At the DFT (r2SCAN) level, Hf2ZrCo (P4/mmm) shows a bandgap calculated with spin–orbit coupling (SOC) of 0.00 eV.
At the DFT (r2SCAN) level, Cu5SnGe (P4/mmm) shows a bandgap calculated with spin–orbit coupling (SOC) of 0.00 eV.
At the DFT (r2SCAN) level, TaMn4Pt (F-43m) shows a bandgap calculated with spin–orbit coupling (SOC) of 0.00 eV.
At the DFT (r2SCAN) level, orthorhombic MnSnSb (manganese tin antimonide) (Fmmm) shows a bandgap calculated with spin–orbit coupling (SOC) of 0.00 eV.
According to hybrid DFT (HSE06), monoclinic Ca₃Cd₄ZnO₈ (calcium cadmium zinc oxide) (C2/m) has a bandgap calculated with spin–orbit coupling (SOC) of 2.44 eV.
At the DFT (r2SCAN) level, Pd6Ga2Sb (P-62m) shows a bandgap calculated with spin–orbit coupling (SOC) of 0.00 eV.
According to DFT (r2SCAN), orthorhombic Ni-Zn-Sn compound Ni₆Zn₅Sn (Cmmm) has a bandgap calculated with spin–orbit coupling (SOC) of 0.00 eV.
At the DFT (r2SCAN) level, monoclinic Au-Ga-Bi compound Au₂GaBi (C2/m) shows a bandgap calculated with spin–orbit coupling (SOC) of 0.00 eV.
According to DFT (r2SCAN), orthorhombic V-Ir-Pt compound V₅Ir₂Pt₄ (Pbam) has a bandgap calculated with spin–orbit coupling (SOC) of 0.00 eV.
At the DFT (r2SCAN) level, tetragonal Pt₅Ag₂ZnB₂ (platinum silver zinc boride) (P4/mbm) shows a bandgap calculated with spin–orbit coupling (SOC) of 0.00 eV.
According to DFT (r2SCAN), Ti2CrPt (P4/mmm) has a bandgap calculated with spin–orbit coupling (SOC) of 0.00 eV.
At the r2SCAN+rVV10 level, monoclinic Hg₂RuF₆ (mercury ruthenium fluoride) (C2/m) shows a bandgap calculated with spin–orbit coupling (SOC) of 0.00 eV.
At the DFT (r2SCAN) level, hexagonal Au-Zn-Sn compound Au₂Zn₃Sn₂ (P6₃/mmc) shows a bandgap calculated with spin–orbit coupling (SOC) of 0.00 eV.
According to DFT (r2SCAN), Sc6GeSb2Se3 (C2/m) has a bandgap calculated with spin–orbit coupling (SOC) of 0.00 eV.
At the DFT (r2SCAN) level, orthorhombic Ta-V-W compound TaV₁₄W (Cmmm) shows a bandgap calculated with spin–orbit coupling (SOC) of 0.00 eV.
At the DFT (r2SCAN) level, NaAuP (C2/m) shows a bandgap calculated with spin–orbit coupling (SOC) of 0.00 eV.
According to DFT (r2SCAN), hexagonal Ti₆MnSb₂ (titanium manganese antimonide) (P6̄2m) has a bandgap calculated with spin–orbit coupling (SOC) of 0.00 eV.
According to DFT (r2SCAN), hexagonal Sc-Mg-Sn compound Sc₅MgSn₃ (P6₃/mcm) has a bandgap calculated with spin–orbit coupling (SOC) of 0.00 eV.
According to DFT (r2SCAN), orthorhombic Fr-Au compound Fr₃Au₄ (Cmcm) has a bandgap calculated with spin–orbit coupling (SOC) of 0.00 eV.
At the hybrid DFT (HSE06) level, BaAg2BiP (P4/nmm) shows a bandgap calculated with spin–orbit coupling (SOC) of 0.00 eV.
At the hybrid DFT (HSE06) level, triclinic Hf₁₅SiO₃₂ (P1) shows a bandgap calculated with spin–orbit coupling (SOC) of 5.85 eV.
According to hybrid DFT (HSE06), YSbS (I4/mmm) has a bandgap calculated with spin–orbit coupling (SOC) of 0.00 eV.
At the DFT (r2SCAN) level, Hf2MnFe (Fm-3m) shows a bandgap calculated with spin–orbit coupling (SOC) of 0.00 eV.
At the hybrid DFT (HSE06) level, hexagonal Fr-Zn-Bi compound FrZnBi (P6̄m2) shows a bandgap calculated with spin–orbit coupling (SOC) of 0.26 eV.